First-principles data

dissociation of adsorbed N$_2$H$_4$ into 2 adsorbed NH$_2$ on Mo(110) at a Cp precoverage of 2.3 nm⁻², 1.75 nm² cell / harmonic transition-state theory on RPBE//rev-vdW-DF2 (remark: any barrier to entering the layer is left out) / log10(s$_r$) at 300 °C, with s$_r$ the reactive sticking coefficient without blocking by the layer -4.2
reaction (CH3)2NNH2* → N(CH3)2* + NH2* on Ru(0001) precovered with 1.9 (EtCp) per nm², 1.59 nm² cell / harmonic transition-state theory on optB88-vdW//rev-vdW-DF2 (remark: the same calculation in rev-vdW-DF2 missed its lab check on clean surfaces' barriers; any barrier to entering the layer is left out; may be too fast, as any rise to the separated fragments isn't counted) / log10(s$_r$) at 300 °C, with s$_r$ the reactive sticking coefficient without blocking by the layer 0.0
RhCl(PF3)2* → RhCl(PF3)* + PF3* on NH-precovered Rh(111) (3.8 NH/nm²), simulation cell of 1.57 nm² in the surface plane / harmonic transition-state theory on r2SCAN+rVV10//rev-vdW-DF2 (remark: the same calculation in rev-vdW-DF2 missed its lab check on clean surfaces' barriers; the slab's lower magnetic state isn't used; may be too fast, as any rise to the separated fragments isn't counted) / log10(s$_r$) at 300 °C, with s$_r$ the reactive sticking coefficient without blocking by the layer 0.0